Calculated properties

| Crystal | System | Theory | Remark | Result |
|---|---|---|---|---|
| the Si-terminated fluorite CoSi2(111) / 3.3 Cl atoms per nm² / Si-terminated fluorite CoSi2(111) junction | listed from the bottom up, close-packed rows parallel, the two leads aligned | r2SCAN | this method missed its lab check; an idealized interface; the parted faces rebuild; a lower structure may exist | W_sep at the weakest cut 1.59 J m⁻² |
| amorphous-state HfF4 | reaction HfI3* + F* + SiI4(g) → HfI4* + SiFI3(g) at a top Hf atom (originally bonded to 6 F), 1.39 nm² cell | HSE06-D3(BJ)//r2SCAN+rVV10 | not checked against measurements; a state may be metastable; one site of one small amorphous model | reaction energy of the ligand uptake step 0.42 eV |